Computed values

Task: estimate the HSE06 on r2SCAN geometries result for a Zn atom (bonded to 4 O; 3.88 Å from the defect) at an O vacancy (charge 0; the missing O was bonded to 1 Ga and 2 Zn; nearest metals Ga at 1.5 Å, Zn at 1.5 Å, Zn at 2.2 Å, Ga at 3.2 Å and Ga at 3.6 Å) in glassy InGaZnO4 (remark: such values missed their lab check; a learned potential made the glass).
Answer: ⁶⁷Zn quadrupolar coupling constant C_Q 32.2 MHz

Task: estimate the LAK on r2SCAN geometries result for a Zn atom (bonded to 5 O at 1.97 to 2.34 Å) in a-InGaZnO (In:Ga:Zn = 2:2:1) (quenched, defect-free, sample ID 1) (remark: such values missed their lab check; a learned potential made the glass; the sign means little, as η is near 1).
Answer: ⁶⁷Zn quadrupolar coupling constant C_Q 18.7 MHz

Q: What does r²SCAN give for a Zn atom (bonded to 5 O; 3.50 Å from the defect) at an O vacancy holding one H (charge +1; as H on metal; the missing O was bonded to 1 In, 1 Ga and 1 Zn; nearest metals Ga at 1.9 Å, Zn at 2.3 Å, In at 2.6 Å, Zn at 3.0 Å and In at 3.5 Å) in a-InGaZnO (In:Ga:Zn = 4:2:3) (remark: such values missed their lab check; a learned potential made the glass)?
A: The ⁶⁷Zn quadrupolar coupling constant C_Q is -8.6 MHz and the asymmetry parameter η of the electric field gradient tensor is 0.61.

Task: estimate the LAK on r2SCAN geometries result for a Zn atom (bonded to 4 O; 2.42 Å from the defect) at interstitial H (charge +1; as a hydroxyl; nearest metals Zn at 2.3 Å, Zn at 2.4 Å, Zn at 2.4 Å, Zn at 2.6 Å and Zn at 2.6 Å) in non-crystalline In-Zn oxide of metal composition In:Zn = 1:3 (remark: such values missed their lab check; a learned potential made the glass; the sign means little, as η is near 1).
Answer: ⁶⁷Zn quadrupolar coupling constant C_Q 15.6 MHz

Task: estimate the HSE06 on r2SCAN geometries result for a Zn atom (bonded to 4 O; 3.40 Å from the defect) at interstitial H (charge -1; as H on metal; nearest metals Zn at 1.7 Å, In at 2.0 Å, Zn at 2.4 Å, Zn at 3.1 Å and Ga at 3.3 Å) in a-InGaZnO (In:Ga:Zn = 1:1:4) (remark: such values missed their lab check; a learned potential made the glass; usually not the lowest form at this charge).
Answer: ⁶⁷Zn quadrupolar coupling constant C_Q 33.6 MHz